Simulation summary

With MACE-MPA-0 (machine-learned potential), we obtain for Pa₂SO₃ in Pn3̄m, No. 224 an E_f of -2.84 eV/atom.

With r²SCAN, we obtain for KSb₂(010) surface in C2/m, No. 12 (6.3-Å-thick slab) a mean nearest-neighbour distance of 3.022 Å, a slab thickness between the outermost nuclei of 4.103 Å and a minimum interatomic distance of 2.786 Å.

With PBE+D3(BJ), we obtain for In₃GaSe₂S₂ in Pm, No. 6 a mean interatomic distance between selenium and its 3 nearest neighbouring atoms of 2.612 Å and a mean interatomic distance between sulfur and its 3 nearest neighbouring atoms of 2.493 Å.

With GGA-PBEsol, we obtain for an In substitutional on Sn in Si₄Ge₃Sn in P3m1, No. 156 (1 in every 4 substituted) a DOS within ~0.4 eV of E_F of 0.096 states/eV per atom.

Calculations on NbWTe₄ in P6̄m2, No. 187 with rev-vdW-DF2 yield a lattice parameter along the a axis of 3.600 Å.

With GGA-PBEsol, we obtain for PdNi(101̄0) surface in R3̄m, No. 166 (6.1-Å-thick slab) an electron work function of 5.04 eV.

Calculations on In₂CTe in R3m, No. 160 with GGA-PBE (remark: without LO-TO splitting) yield a highest-frequency Γ mode without LO–TO splitting of 476 1/cm.

Calculations on the (11-20) surface of Ga2AlAs3 in P3m1 (6.1 Å film) with HSE06@PBE yield an E_vac − E_CBM of 4.58 eV.

With PET-OMat-S (machine-learned potential), we obtain for Li₄Cl₃Br(010) surface in C2/m, No. 12 (3.6-Å-thick slab) an E_surf of 0.18 J/m2.

With r²SCAN, we obtain for a neutral vacancy on the Al sublattice (site 2 of 3) in InAl₃N₄ in P3m1, No. 156 (cell size N_atoms = 32) a theoretical width of the largest electronic gap close to E_F of 0.725 eV and a theoretical energy gap between occupied and unoccupied states of 0.000 eV.

With r²SCAN+rVV10, we obtain for Ni substituting for Si in Ta2Si in I4/mcm (1 in 8) a substitutional energy of 0.40 eV.

Calculations on a Si substitutional on Ga (site 1 of 3) in Ga₃AlN₄ in Pm, No. 6 (1 in every 12 substituted) with GGA-PBEsol yield a substitutional energy of 0.30 eV.

Calculations on neutral antisite Cu on the In sublattice in CuInGeSe₄ in I4̄, No. 82 (35 atoms per supercell, pure elements as reference) with GGA-PBEsol yield an E_form of 1.63 eV.

Calculations on Zn₂CoGaN in P4/mmm, No. 123 with GGA-PBE yield a V/N of 13.4 Å3/atom.

Calculations on a C substitutional on N (site 1 of 4) in Nb₃Mo₃N₄ in P4mm, No. 99 (doped with 12.5% carbon) with GGA-PBE yield a DOS within ~0.4 eV of E_F of 0.396 states/eV per atom.

With GGA-PBEsol, we obtain for Cu(110) surface in Fm3̄m, No. 225 (10.1-Å-thick slab) a mean nearest-neighbour distance of 2.473 Å, a slab thickness between the outermost nuclei of 8.690 Å and a minimum interatomic distance of 2.461 Å.